Simulation summary

crystal; case; method; N 2p contribution to the orbital occupied by the extra electron at the optimized anion geometry [%]; Pd 4d contribution to the orbital occupied by the extra electron at the optimized anion geometry [%]; H 1s contribution to the orbital occupied by the extra electron at the optimized anion geometry [%]; r_rms of the extra electron's orbital in the relaxed anion [Å]
gaseous Pd(OH)(Me-amd); name: (N,N'-dimethylacetamidinato)(hydroxo)palladium; ωB97M-V//ωB97X-D3(BJ); 55; 32; 6; 2.0